Simulation summary

a single Al adatom at an A step (with a square microfacet), with In in every second site of its edge, of Al(111) by RPBE (remark: the same calculation in r2SCAN+rVV10 missed its lab check on barriers; the adatom is metastable, as it's lower once it enters or rearranges the surface; the added element's arrangement is assumed) => migration barrier on the upper terrace, by hopping 0.060 eV, step-edge diffusion barrier (hopping along the step's foot) 0.281 eV, interlayer hopping barrier Ea, upper step edge → lower terrace 0.524 eV, additional step-edge barrier for hopping down, taken as descent saddle energy minus terrace saddle energy 0.491 eV, step-descent barrier by exchange, from the upper step edge 0.060 eV, ESB for descent by exchange (descent transition state relative to terrace transition state) 0.027 eV